First-principles data

At the vdW-DF-C09 level, the (110) surface of Y2ZnAl (Fm-3m) (12.6 Å film) (remark: doubtful: it includes the strain energy of another functional's geometry) shows a surface energy of 1.53 J/m². According to r2SCAN meta-GGA, a (001) slab of Sc<sub>3</sub>Hf<sub>4</sub>Zr<sub>4</sub> (No. 71) (17.4-Å-thick slab) has a mean distance to the nearest neighbour of 3.103 Å, a distance between the film's outermost nuclei of 15.80 Å and a shortest distance between two atoms of 3.065 Å.